DFT results

Ca4SnO5 (P-3m1, #164) | r²SCAN | ρ_calc: 4.16 g/cm^3 | energy relative to competing phases: 235 meV atom⁻¹ | energy of cohesion: 5.23 eV/atom
CoPd5Si2 (P-4, #81) | r²SCAN | maximum local magnetic moment: 1.97 μB | spontaneous magnetization: 0.00 T | Fermi-level spin polarization magnitude: 0.00 % | energy gain of the FM state over the most stable alternative spin configuration: -7 meV per magnetic atom
Mo3TcC2 (Pc, #7) | r²SCAN | G: 141.8 GPa | Young's modulus E: 369 GPa
(10-1)-oriented NaSrNbVO6 surface (P21, #4) | r²SCAN | surface formation energy: 0.90 J m⁻²